Computed values

compound; space group; system; method; result
Ga2AlP3; I-4m2; (100) slab; DFT-r2SCAN; ionization potential 5.70 eV
Zr8ON2; C2/m; -; DFT-r2SCAN; "density 6.62 g/cm³; energy above competing phases 8 meV/atom; cohesive energy 6.57 eV/atom; states at Fermi level 0.52 per eV per atom"